An In atom (bonded to 6 O; 3.98 Å from the defect) at an O vacancy (charge 0; the missing O was bonded to 2 In, 1 Ga and 1 Zn; nearest metals Ga at 1.4 Å, In at 2.0 Å, In at 2.2 Å, Zn at 2.6 Å and Ga at 3.2 Å) in amorphous InGaZnO_x (In/Ga/Zn molar ratio 3/1/1) was studied in LAK on r²SCAN geometries (remark: such values missed their lab check, which had only other elements; a learned potential made the glass; it may ionize in a larger cell), where its C_Q (e²qQ/h) of ¹¹⁵In equals 210 MHz.

Within r²SCAN+rVV10, a substrate-free HfO2 film 8 cation layers thick, cut parallel to the (112) plane of the tetragonal P42/nmc crystal (indexed to lattice parameters 3.6, 3.6 and 5.2 Å, both faces N-substituted, each with 1 × (2 N for 3 O) per 36 Å² cell) (remark: not checked against measurements; it may have no barrier to the lower form; only metastable) is found to have a mean cation–anion bond length in cation layer 1 (numbered from the surface, average of the two faces) of 2.058 Å, a mean cation–anion bond length in cation layer 2 (numbered from the surface, average of the two faces) of 2.146 Å, a mean cation–anion bond length in cation layer 3 (numbered from the surface, average of the two faces) of 2.157 Å and a mean cation–anion bond length in cation layer 4 (numbered from the surface, average of the two faces) of 2.113 Å.

Within r²SCAN + harmonic transition-state theory, an O-vacancy defect near the Hf0.5Zr0.5O2(100) (orthorhombic)/SiO2 (amorphous) interface (5.0 Å into the amorphous SiO2 from interface 1, total charge 0, reaction: Si-Si + HF → Si-F + H-Si) (remark: one path at one site in one model; may include a change elsewhere in the stack; only H's modes are counted; no tunnelling; not checked against measurements) is found to have a H/D KIE for the forward step at 125 °C of 4.0, a H/D KIE for the forward step at 400 °C of 2.4, a k_r,H/k_r,D at 125 °C of 2.6 and a k_r,H/k_r,D at 400 °C of 1.9.

a shorted capacitor of polar (Pca21) Hf0.5Zr0.5O2 (001) between Ti-ended TiN(111) electrodes (8 cation planes thick, ordered alloy, rock-salt TiN strained to fit the film, abrupt single-domain model, polarization counted from cubic fluorite, with 1/2 O added and 1/2 H added for each outermost cation at its top interface, polarized away from the top interface, planes counted from the interface that the polarization points away from) was studied in r²SCAN+rVV10 (remark: not checked against measurements; the film became distorted at an interface), where its average Bader charge of the cations in cation plane 1 equals 2.60 e, its average Bader charge of the cations in cation plane 2 equals 2.67 e, its average Bader charge of the cations in cation plane 3 equals 2.67 e, its average Bader charge of the cations in cation plane 4 equals 2.67 e, its average Bader charge of the cations in cation plane 5 equals 2.67 e and its average Bader charge of the cations in cation plane 6 equals 2.63 e.

CH2* on Si-terminated Mo3Si(110) precovered by CH3* at 7.4 nm⁻² (slab area 1.35 × 10⁻¹⁴ cm² per cell) was studied in rev-vdW-DF2 (remark: the layer rearranges into a lower form than its reference), where its total net Bader charge summed over the adsorbate atoms equals -1.02 e, its change in surface work function after adsorption equals -0.10 eV and its highest harmonic wavenumber of the adsorbate equals 2976 1/cm.

A Ga atom (bonded to 4 O; 3.87 Å from the defect) at an O vacancy holding one H (charge -1; as H on metal; the missing O was bonded to 3 Ga; nearest metals Ga at 1.7 Å, Ga at 1.8 Å, Ga at 2.2 Å, Zn at 2.9 Å and Ga at 3.1 Å) in amorphous Ga-Zn-O with Ga:Zn = 2:1 was studied in HSE06 on r²SCAN geometries (remark: such values missed their lab check; a learned potential made the glass; metals trap two of the electrons), where its gallium-71 quadrupolar coupling C_Q equals 22.1 MHz.

Within r2SCAN, substitutional Be on the Al site in ordered Ga0.25Al0.75P (P-43m) (alloy with ordered site occupancies) is found to have a QTAIM charge of the Be atom with the defect in the -1 charge state of 1.61 e.

the reaction WCl6(gas) + 7 SiHCl3(gas) ⟶ WSi2(solid) + 5 SiCl4(gas) + 7 HCl(gas) was studied in CCSD(T) with measured sublimation enthalpies and rev-vdW-DF2's formation energy of the solid, where its heat of reaction at 298 K (ΔH) equals -0.64 eV.